Hf$_{2}$MoPtSi$_{2}$ (Pmc2$_{1}$), (010) surface, 15.4 Å film
functional: SCAN+rVV10
work function: 4.39 eV

MgTiN$_{2}$ (R$\bar{3}$m), (10$\bar{1}$0) surface, 4.3 Å film
functional: LDA
work function: 4.06 eV

SrRuSi2, (010) film, about 8 Å thick (on the ordered crystal's own axes)
functional: r²SCAN
work function: 3.53 eV

IrIn2 (Fm-3m), (110) surface, 6.7 Å film
functional: v2-sregTM
work function: 4.42 eV

PdAuAgIn (I$\bar{4}$m2), (100) surface, 10.4 Å film
functional: PBEsol
work function: 4.51 eV

Ge$_{4}$C (R$\bar{3}$m), (11$\bar{2}$0) surface, 3.7 Å film
functional: PBEsol
work function: 4.71 eV

2H-gold, (11$\bar{2}$0) surface, 7.1 Å film
functional: HSE06
remark: doubtful
work function: 4.92 eV
measured: Au (fcc (A1), Fm-3m): work function 4.9 eV

Sc$_{3}$CoGa$_{3}$Sn$_{2}$ (P$\bar{6}$2m), (10$\bar{1}$0) surface, 18.0 Å film
functional: r²SCAN
work function: 3.95 eV

BaPdSi$_{3}$ (I4mm), (100) surface, 6.6 Å film
functional: PBEsol
work function: 3.66 eV

Rh$_{2}$PdSn (I4/mmm), (100) surface, 8.1 Å film
functional: r2SCAN+rVV10
work function: 4.82 eV

Ti$_{3}$Ni$_{3}$GeSi$_{2}$ (P$\bar{6}$2m), (10$\bar{1}$0) surface, 5.3 Å film
functional: HSE06
work function: 3.49 eV

InSnTe, Ga substituting for Sn in a sheet, 1 in 8
functional: HSE06
remark: doubtful
work function: 5.24 eV

MnFe$_{2}$CoNi$_{2}$ (P4mm), (110) surface, 3.5 Å film
functional: PBEsol
work function: 4.69 eV

BaCu$_{2}$Al (Pmmn), (010) surface, 6.9 Å film
functional: vdW-DF2
work function: 3.24 eV

Ti$_{2}$Cr$_{2}$C$_{3}$ (C2/m), (001) surface, 14.4 Å film
functional: PBEsol
work function: 4.17 eV

Rh$_{2}$AgGa$_{2}$ (P4/mbm), (100) surface, 14.2 Å film
functional: HSEsol
work function: 4.42 eV